At the DFT (r2SCAN) level, Rh2MnSi (space group #166) shows a net magnetization of 0.00 μB per atom.
According to DFT (r2SCAN), LaCu4Si2 (space group Cmmm) has a net magnetization of 0.00 μB per atom.
According to DFT (PBE), Ta3VO6 (space group #148) has a net magnetization of 0.10 μB per atom.
At the DFT (r2SCAN) level, RbPdCrF6 (space group #74) shows a net magnetization of 0.11 μB per atom.